Calculated properties

gallium phosphide in F-43m, Ga primary knock-on atom (PKA), E_recoil = 35.7 eV, single run, T = 0 K, N = 144 atoms, CN = 4 (P), PKA direction [1 1 0.17], 28° off the PKA→P bond vector, impact parameter b = 0.5 Å to Ga 3.8 Å ahead by r²SCAN molecular dynamics (remark: the atoms were still rearranging at a trajectory's end) -> number of vacant Ga sites left 0.00, number of vacant P sites left 1, number of atoms left out of place (interstitial, shifted or on another element's site) 2, number of atoms that took a like atom's site 1, final distance of the struck atom from its site 0.4 Å